DFT results

compound & case & method & work function Φ [eV] \\
\hline
(110) rutile rhodium dioxide surface & 6.3 Å thick & PBEsol & 6.48 \\